rev-vdW-DF2//r²SCAN+rVV10 predicts that the reaction O-Mo(NtBu)2(NMe2)* + H2S → O-Mo(NtBu)2(SH)* + HNMe2 (co-reactant's ligand exchange; following O-H* + Mo(NtBu)2(NMe2)2 → O-Mo(NtBu)2(NMe2)* + HNMe2; the grafted Mo is bonded to one O of the surface) on α-cristobalite SiO2(101) with 4.9 single silanols per nm² (1.63 nm² cell) (remark: r2SCAN+rVV10 missed its lab check on barriers) has an activation energy from an intermediate of 0.51 eV, an E_TS − E(separated reactants) of -0.17 eV, a reverse barrier from an intermediate of 0.57 eV and an effective energy barrier including the desorption step (largest climb from any state to any later state) of 0.82 eV.
r²SCAN+rVV10 predicts that the etch step F2(g) → F (on a further H) + F (on a further Si), with the surface's Si-H parted, which frees HF (the first reaction of F2 near the Si-Si back bond of (*Si)SiF3) on Si(111), with one H on each top Si atom (1.15 nm² cell) (remark: this method missed its lab check on barriers; another bond may react more easily; no saddle was found) has a barrier height measured from the initial state of the reaction path of 0.00 eV.